We ran GGA-PBEsol on CdGaSbS (#160) (biaxially strained by -0.8% in the (11-20) plane) and found that its strain energy Es is 1.620 meV per atom and its half-trace of the in-plane stress tensor (compression negative) is -0.869 GPa.